Simulation summary

| Formula | Space group | System | Method | Remark | Result |
|---|---|---|---|---|---|
| monoclinic In3Se4 | C2/m | - | DFT (PBEsol) | - | enthalpy of formation -0.46 eV per atom |
| Sc5Se4 | I4/m | neutral Sc vacancy (5-fold site), 27-atom cell | HISS | - | DOS near EF (about ±0.4 eV) 0.603 states/eV per atom |
| FeCu4SeS3 | Cm | - | MACE-MPA-0 (machine-learned potential) | - | G_VRH 32.85 GPa; VRH-averaged elastic modulus E 83.70 GPa; frequency of the highest optical mode at Γ in the computed cell 321.8 cm⁻¹; energy of mixing ΔE_mix (reference states: FeCu4S4 and FeCu4Se4, both in space group I-42m) 3.071 meV per atom; polycrystalline Poisson's ratio ν (Hill average) 0.274; polycrystalline longitudinal sound velocity 4.547 km s⁻¹ |
| rhombohedral Ba2PI | R-3m | (11-20)-oriented surface, 4.7 Å thick | r2SCAN meta-GGA | - | ionization energy 3.14 eV |
| monoclinic Sc7Y3 | C2/m | (010)-oriented surface, 7.0 Å thick | PET-MAD-S 1.6 (machine-learned potential) | - | surface formation energy 1.17 J m⁻² |
| tetragonal Ba3SiO5 | I4/mcm | molybdenum dopant on a silicon site (MoSi), 1-in-4 replacement | r2SCAN+D3(BJ)-ATM | doubtful: differences from other cells or methods may come from unequal k-meshes, smearings or other settings | highest spin magnetic moment among all atomic sites 0.963 μ_B |
| Sc5RuNi2 | I4/mcm | - | r2SCAN meta-GGA | - | a-axis length 6.515 Å; length of lattice vector c 13.89 Å |
| Ru2CoAg | P3m1 | - | MACE-MPA-0 (machine-learned potential) | - | volume 14.1 Å^3/atom |
| rhombohedral Zr2Al4C5 | R-3m | molybdenum dopant on a zirconium site (MoZr), 1-in-6 replacement | DFT (PBEsol) | - | substitution energy 2.13 eV |
| orthorhombic VNb3Se8 | Imm2 | - | rVV10 | - | volume 22.7 Å^3/atom |
| CdSnO3 | Pnma | (100) surface, 11.2 Å film | HSEsol | - | ionization energy 7.33 eV |
| rhombohedral Al7P3As4 | R3m | neutral arsenic vacancy (VAs) (site 4 of 4), 42 atoms per supercell, pure elements as reference | SevenNet-0+D3(BJ) (machine-learned potential) | - | formation enthalpy 3.15 eV |